Computed values

formula, system, method, remark, result
melt-quenched amorphous InGaZnO4 (quench rate 270 K/ps), "O atom (of a hydroxyl; neighbours Ga at 2.06 Å (which has 5 O), Zn at 2.14 Å (5 O), In at 2.17 Å (6 O); H at 0.964 Å; 0.96 Å from the defect) at interstitial H (charge +1; as a hydroxyl; nearest metals Ga at 2.3 Å, In at 2.5 Å, Ga at 2.5 Å, Zn at 2.6 Å and Ga at 2.7 Å), broadening width 1 eV, energies corrected to reproduce the experimental peak in ZnO", LAK with a full core hole on r2SCAN geometries, not checked against measurements; a learned potential made the glass, O K-edge absorption cross section at the 1st of 3 peaks 1.61 Mb; oxygen K-edge photoabsorption cross section at peak 2 of 3 0.75 Mb; O K-edge absorption cross section at the 3rd of 3 peaks 0.60 Mb
hydroxylated (0001) surface of α-Al2O3 with a bridging OH density of 15.3 nm⁻², "Cl atom (in ClHSi; bonded to Si; accepting an H bond from O) of the adsorbed product of the step O-H* + O-SiHCl2* → (O)2SiHCl* + HCl (earlier: SiHCl3 binds at O-H and loses Cl as HCl), coverage = 0.73/nm2", HSE06 ΔSCF on r2SCAN+rVV10 geometries, "its lab check passed, but had no case like this; the product may have lower forms", "Cl 2p3/2 core ionization energy (relative to the vacuum level of the surface with no adsorbate, calibrated using one experimental peak) 203.03 eV"
Re_3 cluster on the clean RuAl(110) surface, most stable structure that is 3D or stands on the surface, GGA-PBEsol, -, "closest Re···Re contact within the cluster 2.30 Å; shortest distance to a surface Ru atom 2.41 Å; net atomic charge summed over the cluster, Bader method -0.43 e; cluster-projected net spin moment, Hirshfeld scheme 0.7 Bohr magnetons; adhesion energy relative to the free cluster frozen in its supported geometry (positive = bound) 10.92 eV"
Zn on Al's site near the interface of amorphous Al2O3 on amorphous InGa3Zn2O8, "0.2 Å into the amorphous InGa3Zn2O8 from interface 1, at a site bonded to 5 O, Fermi level at the VBM of amorphous InGa3Zn2O8, against hcp Zn and fcc Al", HSE, one site in one model; a hybrid's energy for a metal is a doubtful reference; not checked against measurements, "formation energy, charge state +1 5.13 eV; formation energy, charge state 0 6.40 eV; formation energy, charge state -1 7.21 eV"
O interstitial near the amorphous HfO2/amorphous InGa3Zn2O8 interface, "0.7 Å from interface 1 in a-HfO2, bonded to 1 O for q = +2 and to 2 Hf + 2 Zn for q = -2", r²SCAN, one site in one model; the glass itself may hold the carrier; includes a wider rearrangement of the stack; not converged with the cell's size; the same calculation in HSE06 missed its lab check, Fermi level above the amorphous InGa3Zn2O8 VBM at which charge states 0 and -2 have equal formation energy 1.00 eV
clean Si(100)-p(2×2) with buckled dimers, "C atom (bonded to 2 H, N and C) of intact adsorbed EtNH2, coverage = 0.85/nm2", r2SCAN ΔSCF on r2SCAN+rVV10 geometries, -, "C 1s core ionization energy (relative to the vacuum level of the surface with no adsorbate, calibrated using one experimental peak) 291.69 eV"
rock-salt magnesium monoxide, "sodium–sodium complex (Na_{Mg}–Na_{Mg}), charge -1, spin 1/2, about C2v symmetry, nucleus: Na with 6 O at 2.21 to 2.30 Å, part of the defect, 2.3 Å from the atom with the most spin, mean of 2 alike", HSE, "HSE06, which gave the structure, may spread the hole too far", C_Q(²³Na) 3.43 MHz; asymmetry parameter of the electric-field-gradient (EFG) tensor 0.02; N↑ − N↓ in the atom's Voronoi cell 0.003 electrons; integrated s spin density inside the atomic PAW sphere -0.001 electrons; atomic p spin population ρ_p (PAW sphere) 0.001 electrons
otherwise clean Ge(001)-2×1 under −3.0% in-plane strain, "reaction GeH3* → GeH2* + H* (decomposition of an adsorbed fragment; the group's H moves to a surface Ge atom that is two bonds from its site, and its Ge atom bonds to a surface Ge atom that is two bonds from its site) at the two atoms of one dimer (Ge-GeH3 and Ge-H), 2.41 nm² surface cell", r2SCAN+rVV10, "not checked against measurements; a state with two lone dangling bonds may have a lower, spin-polarized form", "net energy change on reaction, ΔE -0.12 eV"